First-principles data

## ZrAl2Si (I4/mmm)
HSE results
formation energy per atom: -0.5 eV/atom

## GaSiO3 (P-31m)
rMS-RPBEl results
formation energy per atom: -2.1 eV/atom

## VTa4TiC6 (P-3m1)
GGA-PBEsol results
formation energy per atom: -0.7 eV/atom

## RbKPdH2 (I4mm)
GGA-PBEsol results
formation energy per atom: -0.2 eV/atom

## ordered Sc0.2In0.8N (I-4m2)
vdW-DF results
formation energy per atom: -0.4 eV/atom

## KSe (Immm)
PET-MAD-S 1.6 (machine-learned potential) results
formation energy per atom: -1.1 eV/atom

## Sr3Au2Mg2P4 (P-3m1)
GGA-PBEsol results
formation energy per atom: -1.0 eV/atom

## ZrAuIn2 (P4/mmm)
PET-OMat-S (machine-learned potential) results
formation energy per atom: -0.4 eV/atom